When ZrSi2CGe2 (Imm2) (+3% biaxial strain in the (100) plane, other dimensions held) is calculated with PET-OMat-S (machine-learned potential), the strain-induced change in total energy is 22.71 meV/atom and the mean in-plane normal stress in the tension-positive convention is 5.944 GPa.
We ran rev-vdW-DF2 on rock-salt CaO ([110] axis strained uniaxially by +1.6%) and found that its strain-induced change in total energy is 2.064 meV/atom and its applied uniaxial stress (σ > 0 for tension) is 2.931 GPa.
When zinc-blende CdTe ([111] axis strained uniaxially by -0.5%) is calculated with rMS-RPBEl, the strain-induced change in total energy is 0.210 meV/atom and the applied uniaxial stress (σ > 0 for tension) is -0.246 GPa.
We ran MACE-MPA-0 (machine-learned potential) on two-layer pseudowollastonite (CaSiO3) (C2/c) (+2% biaxial strain in the (001) plane) and found that its strain-induced change in total energy is 3.470 meV/atom and its mean in-plane normal stress in the tension-positive convention is 1.971 GPa.
When Na2PbSnCl6 (R3) (-3% uniaxial strain along [0001]) is calculated with AM05, the strain-induced change in total energy is 1.357 meV/atom and the applied uniaxial stress (σ > 0 for tension) is -0.420 GPa.
When AlB2N2P (I-4m2) ([001] axis strained uniaxially by +1.5%) is calculated with r²SCAN, the strain-induced change in total energy is 2.190 meV/atom and the applied uniaxial stress (σ > 0 for tension) is 5.270 GPa.
When NbN (I4_1md) (under biaxial strain of +2.4% in the (001) plane) is calculated with GGA-PBEsol, the strain-induced change in total energy is 29.12 meV/atom and the mean in-plane normal stress in the tension-positive convention is 17.69 GPa.
We ran r2SCAN+D4 on CaMgS2 (P4/mmm) (+3.6% biaxial strain in the (001) plane) and found that its strain-induced change in total energy is 24.44 meV/atom and its mean in-plane normal stress in the tension-positive convention is 4.791 GPa.